Calculated properties

Li_i[0] in trigonal TlMnSbI6 (P312, #149) (simulation box of 27 atoms) was studied in HSE06+SOC (remark: doubtful: the moment doesn't fit the electron count, so bands are partly filled on this k-mesh), where its calculated largest energy gap near the Fermi level equals 2.000 eV, its total magnetization of the cell equals 15.74 Bohr magnetons, its highest spin moment of any atom equals 4.542 Bohr magnetons and its maximum on-site orbital magnetic moment (absolute value) equals 0.014 Bohr magnetons.
A neutral Si vacancy in Zn2GeSiN4 (I-42m) (40-atom cell) was studied in hybrid DFT (HSE06), where its calculated largest energy gap near the Fermi level equals 1.217 eV, its calculated energy gap between occupied and unoccupied states equals 1.217 eV, its total magnetization of the cell equals 4 Bohr magnetons and its highest spin moment of any atom equals 0.659 Bohr magnetons.